Calculated properties

We ran RPBE on Hf3Zr4Sn in Pmm2 (+1.5% uniaxial strain along [001]) and found that its DOS within ~0.2 eV of EF is 0.964 states/eV per atom. When fluorite-type cobalt disilicide in Fm-3m (ε_biax = -2% in the (001) plane) is calculated with RPBE, the DOS within ~0.2 eV of EF is 0.361 states/eV per atom, the average Fermi velocity is 7.083 10⁵ m/s, the strain energy per atom is 6.138 meV/atom and the direction-averaged in-plane stress σip (positive for tension) is -3.729 GPa. We ran revPBE on B32 lithium aluminide (ε_biax = -1.5% in the (001) plane) and found that its DOS within ~0.2 eV of EF is 0.180 states/eV per atom, its average Fermi velocity is 5.615 10⁵ m/s, its strain energy per atom is 1.651 meV/atom and its direction-averaged in-plane stress σip (positive for tension) is -1.210 GPa. We ran PBE on ordered Ga0.5Sc0.5BN2 in P3m1 and found that its DOS within ~0.2 eV of EF is 0.597 states/eV per atom.